Q: What does PBEsol give for orthorhombic Sn$_{2}$GaAu$_{2}$ (space group Cmc2$_{1}$, #36) (-1.2% [010] uniaxial strain)?
A: The calculated band gap is 0.00 eV.

Q: What does HSE06 give for orthorhombic Mo$_{5}$Ta$_{3}$ (space group Imm2, #44)?
A: The calculated band gap is 0.00 eV.

Q: What does HISS give for tetrataenite (FeNi)?
A: The calculated band gap is 0.00 eV.

Q: What does SCAN+rVV10 give for tetragonal SnHf$_{4}$BN$_{4}$ (space group I4/m, #87)?
A: The calculated band gap is 0.00 eV.

Q: What does PBEsol+DMFT give for trigonal IrMo$_{2}$O$_{6}$ (space group P$\bar{3}$m1, #164) (remark: not the ground state)?
A: The calculated band gap is 0.00 eV.

Task: estimate the HSE06 result for Zr2V4TaMoGe4 (space group I4mm) (same cell size and shape as Zr2Ti4TaMoGe4).
Answer: calculated band gap 0.00 eV

Task: estimate the HSE12s result for rhombohedral Sn$_{4}$Au$_{2}$Cu (space group R$\bar{3}$m, #166).
Answer: calculated band gap 0.00 eV

Q: What does PBEsol give for cubic AlWF$_{6}$ (space group Fm$\bar{3}$m, #225)?
A: The calculated band gap is 0.00 eV.

Task: estimate the r2SCAN result for orthorhombic InNi$_{5}$ (space group Cmmm, #65) (in the ferromagnetic phase).
Answer: calculated band gap 0.00 eV

Task: estimate the HSE06+D3(BJ) result for monoclinic As$_{2}$Se$_{5}$ (space group C2/m, #12) (keeping the As$_{2}$Te$_{5}$ lattice).
Answer: calculated band gap 0.00 eV

Task: estimate the LDA result for Hf2VS2Se4 (space group Cm) (on the lattice of Hf2TaS2Se4).
Answer: calculated band gap 0.00 eV

Task: estimate the QSGW result for trigonal ordered In$_{0.5}$Al$_{0.5}$As (space group P3m1, #156).
Answer: calculated band gap 1.73 eV

Q: What does WC give for Hf6CrSn2 (space group P-62m) (+3.6% biaxial strain in the (10-10) plane)?
A: The calculated band gap is 0.00 eV.

Q: What does HSE06 give for cubic YbTlF$_{3}$ (space group Pm$\bar{3}$m, #221) (keeping the CsYbF$_{3}$ lattice) (remark: 4f levels left out)?
A: The calculated band gap is 5.71 eV.

Q: What does DSH give for normal spinel Al$_{2}$MgO$_{4}$?
A: The calculated band gap is 9.03 eV.

Task: estimate the HSE06 result for TlBiF6 (space group R-3).
Answer: calculated band gap 2.79 eV

Task: estimate the r²SCAN0 result for triclinic ordered Zn$_{0.4}$Cd$_{0.2}$Hg$_{0.4}$Se$_{0.4}$Te$_{0.6}$ (space group P1, #1) (Cm chemical order, 54% hetero-pairs).
Answer: calculated band gap 1.75 eV

Q: What does HSE12s give for tetragonal ZnCd$_{2}$Mg$_{3}$Te$_{6}$ (space group P$\bar{4}$m2, #115) (uniaxial [001] strain of +1.5%, laterally clamped)?
A: The calculated band gap is 2.33 eV.

Q: What does LDA give for tetragonal Mg$_{2}$Ca$_{6}$CN (space group P4/mmm, #123)?
A: The calculated band gap is 0.00 eV.

Task: estimate the HISS result for Mg2CoAl (space group P63/mmc).
Answer: calculated band gap 0.00 eV

Q: What does HSE06 give for rhombohedral ordered Li$_{0.5}$K$_{0.5}$PbCl$_{3}$ (space group R3, #146)?
A: The calculated band gap is 4.34 eV.

Task: estimate the HSE06 result for Ta2WO8 (space group Cm).
Answer: calculated band gap 0.00 eV

Q: What does PBEsol+DMFT give for cubic NiAgRb$_{2}$F$_{6}$ (space group Fm$\bar{3}$m, #225)?
A: The calculated band gap is 0.00 eV.

Task: estimate the optB86b-vdW result for tetragonal Ag$_{2}$Pd$_{5}$S (space group I4mm, #107).
Answer: calculated band gap 0.00 eV

Q: What does PBEsol give for NiAu8 (space group I4/mmm) (-1% uniaxial strain along [100])?
A: The calculated band gap is 0.00 eV.

Q: What does r²SCAN0 give for orthorhombic C$_{2}$N$_{2}$Se (space group Pbca, #61)?
A: The calculated band gap is 5.65 eV.

Q: What does Hartree-Fock give for tetragonal ordered Hg$_{0.5}$Cd$_{0.5}$Te (space group P$\bar{4}$m2, #115)?
A: The calculated band gap is 6.11 eV.

Task: estimate the HSE06 result for MgGaScSe2STe (space group P1) (same cell size and shape as MgGaAlSe2STe).
Answer: calculated band gap 2.34 eV

Q: What does LDA give for monoclinic PdNi$_{3}$Ca$_{2}$Ge$_{2}$P$_{2}$ (space group C2, #5)?
A: The calculated band gap is 0.00 eV.

Q: What does TM give for triclinic C$_{14}$H$_{14}$N$_{4}$O$_{6}$ (space group P$\bar{1}$, #2) (at 4.5 GPa)?
A: The calculated band gap is 1.95 eV.

Q: What does HSE06 give for orthorhombic GaIn$_{2}$P$_{2}$As (space group Immm, #71) (at 15 GPa)?
A: The calculated band gap is 0.00 eV.

Task: estimate the HSE06 result for full-Heusler AlRu$_{2}$Ti.
Answer: calculated band gap 0.00 eV